formula; space group; method; minimum matching area on Ni(001) within 2% lattice mismatch [Å²]; ε_misfit on Ni(001) (best simple lattice match) [%]
BaMn2O3; Immm; r²SCAN; 42; 10.9